Al(C2H5)F adsorbed on Al-terminated NiAl(100) by rev-vdW-DF2 → shortest bond from adsorbate Al to surface Al 2.71 angstrom, minimum adsorbate–surface F–Al distance 1.83 angstrom, Al–C bond length in the adsorbate 1.97 angstrom, C–H bond length in the adsorbate 1.10 angstrom, d(C–C) in the adsorbate 1.54 angstrom, Al–F bond length in the adsorbate 1.90 angstrom